crystal, symmetry, system, theory, result
SrNiO3, P63mc, -0.75% isotropic strain within the (11-20) plane, HSE06, average volume per atom 12 A^3/atom
Ti6Fe5Al, Immm, P = 4 GPa, r²SCAN, longest Fe bond length in the first coordination shell 2.972 Å; volume strain ε_V -2.023 %